Computed values

With PET-OMat-S (machine-learned potential), we obtain for a 2D slab of WS2 (-0.5% in-plane biaxial strain) a lowest optical phonon at the zone centre (negative if imaginary) of 288.3 cm⁻¹.
With PBEsol, we obtain for FrK2AgAu2Sb2 (C2/m) a lowest optical phonon at the zone centre (negative if imaginary) of 34.73 cm⁻¹, an onset of strong absorption (10 per μm) of 1.472 eV, a reflectance at 589 nm of 43.17 %, a refractive index at 589 nm of 3.750, an extinction coefficient at 589 nm of 1.957 and a refractive index at 193 nm of 1.198.
With r2SCAN+D3(BJ), we obtain for InGaSeTe (R3m) a lowest optical phonon at the zone centre (negative if imaginary) of 16.97 cm⁻¹.
With SevenNet-l3i5 (machine-learned potential), we obtain for WCu12 (Im-3) a lowest optical phonon at the zone centre (negative if imaginary) of 34.59 cm⁻¹.
With PBEsol, we obtain for Au2AgSn4 (R-3m) a lowest optical phonon at the zone centre (negative if imaginary) of 33.71 cm⁻¹.
With PBEsol, we obtain for MgZnSSe (R3m) (+2% (10-10) biaxial strain) a lowest optical phonon at the zone centre (negative if imaginary) of 67.88 cm⁻¹.
Calculations on Hf5Ir (C2/m) with PET-MAD-S 1.6 (machine-learned potential) yield a lowest optical phonon at the zone centre (negative if imaginary) of 55.88 cm⁻¹.
Calculations on Mg3Be3Se5Te (P3m1) with PBEsol yield a lowest optical phonon at the zone centre (negative if imaginary) of 26.87 cm⁻¹, a mean electronic relative permittivity of 5.681, a long-wavelength refractive index (mean over directions) of 2.384 and a birefringence (extraordinary less ordinary index) of -0.023.
With MACE-MPA-0 (machine-learned potential), we obtain for Co5Fe3 (Cmmm) a lowest optical phonon at the zone centre (negative if imaginary) of 125.4 cm⁻¹.
Calculations on Zr2GeC MAX phase with PET-MAD-S 1.6 (machine-learned potential) yield a lowest optical phonon at the zone centre (negative if imaginary) of 85.35 cm⁻¹.
Calculations on CuTlTe2 (P-4m2) with PBEsol+D3(BJ) yield a lowest optical phonon at the zone centre (negative if imaginary) of 32.87 cm⁻¹.
Calculations on HgBe2Te3 (Imm2) with SG4 yield a lowest optical phonon at the zone centre (negative if imaginary) of 36.61 cm⁻¹.